formula, symmetry, case, functional, remark, formation energy with the Fermi level at midgap [eV]
Cs2CdSn3Se8, P212121, "Sn vacancy, site 4a at 0.24 0.44 0.32, in the growth that favours it most", r²SCAN+rVV10 with HSE06 band edges, further charges may be stable, 1.50
AgCuCdGeSe4, I-4, "Li atom occupying a Cd lattice site, in the growth that favours it most", r²SCAN+rVV10 with HSE06 band edges, -, 0.35
SrLaAsSe, R3m, "interstitial H, in the growth that favours it most", r²SCAN+rVV10 with HSE06 band edges, -, 0.94
BeCN2, I-42d, "H interstitial defect, in the growth that favours it most", r²SCAN with HSE06 band edges, -, 2.25